DFT results

Calculations on BiKSTe (space group R3m, rhombohedral) (R3m atomic arrangement with 50% mixed pairs) with DFT-r2SCAN yield an energy relative to the R3m ordering with 33% unlike pairs of 19.30 meV/atom.